When NiAl (CsCl structure) Σ3 (111)[1-10] STGB containing Zn substituted for Al (segregant areal density 1.76 nm^-2) is calculated with DFT-r2SCAN (remark: not checked against measurements; the solute's site lies off the boundary plane), the E_seg (best site, relative to the matching site in bulk NiAl, negative if bound) is 0.01 eV.